Computed values

Q: What does PET-OMat-S (machine-learned potential) give for the hafnium niobium vanadium oxide HfNbV₂O₈ [C2/m, #12] (remark: without LO-TO splitting)?
A: The highest Γ-point phonon frequency is 716 1/cm.

Q: What does GGA-PBEsol give for the Cu-Pd-Ag-In compound CuPdAgIn [F-43m, #216] (remark: without LO-TO splitting)?
A: The highest Γ-point phonon frequency is 176 1/cm.

Q: What does PET-MAD-S 1.6 (machine-learned potential) give for B1 N5 Sc4 [C2/m, #12] (remark: without LO-TO splitting)?
A: The highest Γ-point phonon frequency is 686 1/cm.

Q: What does MACE-MPA-0 (machine-learned potential) give for the sodium lanthanum zirconium oxide NaLaZr₂O₆ [P4/mmm, #123] (remark: without LO-TO splitting)?
A: The highest Γ-point phonon frequency is 772 1/cm.

Task: estimate the GGA-PBEsol result for In3AlGa2P6 [P31m] (-1% biaxial strain in the (0001) plane) (remark: without LO-TO splitting).
Answer: highest Γ-point phonon frequency 414 1/cm

Task: estimate the SevenNet-0 (machine-learned potential) result for the tin hafnium titanium oxide Sn₂HfTiO₆ [Pmm2, #25] (remark: without LO-TO splitting).
Answer: highest Γ-point phonon frequency 786 1/cm

Q: What does GGA-PBEsol give for W3Re [Immm] (remark: without LO-TO splitting)?
A: The highest Γ-point phonon frequency is 220 1/cm.

Q: What does rev-vdW-DF2 give for As1 Ga2 In1 P2 [P3m1, #156] (remark: without LO-TO splitting)?
A: The highest Γ-point phonon frequency is 336 1/cm.

Task: estimate the SevenNet-0 (machine-learned potential) result for calcium nitride fluoride [P-3m1, #164] (remark: without LO-TO splitting).
Answer: highest Γ-point phonon frequency 475 1/cm

Task: estimate the SevenNet-0 (machine-learned potential) result for TiNbO4 [Imm2] (remark: without LO-TO splitting).
Answer: highest Γ-point phonon frequency 602 1/cm

Q: What does BLYP give for AlGaN2 [P3m1] (-3% biaxial strain in the (11-20) plane) (remark: without LO-TO splitting)?
A: The highest Γ-point phonon frequency is 712 1/cm.

Task: estimate the PET-MAD-S 1.6+D3(BJ) (machine-learned potential) result for InB3N4 [Imm2] (remark: without LO-TO splitting).
Answer: highest Γ-point phonon frequency 1661 1/cm